DFT results

Within r2SCAN+rVV10, a neutral Li-on-Cd antisite (site 3 of 3) in RbLiCd3O4 (Cm) (27-atom cell) is found to have a calculated maximum gap around the Fermi energy of 1.339 eV and a calculated E_gap (HOMO-LUMO) of 0.020 eV.